glassy InGaZnO4, O atom (bonded to 1 In, 1 Ga and 1 Zn; 3.14 Å from the defect) at interstitial H (charge -1; as H on metal; nearest metals In at 1.9 Å, In at 2.0 Å, Zn at 3.3 Å, Zn at 3.3 Å and Ga at 3.3 Å)
functional: r²SCAN
remark: such values missed their lab check; a learned potential made the glass; usually not the lowest form at this charge
¹⁷O NMR quadrupolar coupling parameter C_Q: 4.57 MHz
electric field gradient asymmetry parameter: 0.77